| formula | symmetry | case | measured | method | remark | result |
|---|---|---|---|---|---|---|
| monoclinic ordered In$_{0.5}$Ga$_{0.25}$Al$_{0.25}$P | No. 8 | - | In0.5Ga0.25Al0.25P (alloy, F-43m): band gap = 2.25 eV (disordered alloy, at direct-indirect crossover composition) | AM05 | - | calculated electronic band gap 1.2 eV |
| trigonal Zn$_{2}$Al | No. 164 | - | - | r2SCAN-L | doubtful | Fermi-surface average of v$_{F}$ 12.12 10⁵ m/s |
| rhombohedral Ti$_{2}$PdTe$_{3}$Se$_{3}$ | No. 146 | - | - | HSE06 hybrid DFT | - | calculated electronic band gap 0.4 eV |
| CsRbAuF6 | Cm | +3% biaxial strain in the (010) plane, other dimensions held | - | HSE06 hybrid DFT | doubtful: the average over energy may be far from the value at the Fermi level itself, and can even change the other way | average DOS within approximately ±0.2 eV of the Fermi level 0.587 states/eV per atom |
| cubic ordered Mg$_{0.75}$Cd$_{0.25}$S | No. 215 | - | - | r2SCAN meta-GGA | - | calculated electronic band gap 3.3 eV |
| RbK2TlBr4 | P2/m | lattice fixed to that of RbK2TlCl4 | - | HSE06 hybrid DFT | - | softest optical mode frequency at q = 0 (negative if unstable) 24.72 cm⁻¹ |
| rhombohedral ordered ZnSi$_{0.5}$Ge$_{0.5}$Se$_{3}$ | No. 146 | - | - | PBEsol+D3 | doubtful: it includes the strain energy of another functional's geometry | ZnGeSe$_{3}$–ZnSiSe$_{3}$ mixing energy (R$\bar{3}$ endmembers as reference) 0.478 meV/atom |
| monoclinic AlTaSe$_{4}$ | No. 13 | - | - | DFT (PBEsol) | - | ⟨d$_{NN}$⟩ (Al site, 6-fold coordination) 2.545 Å |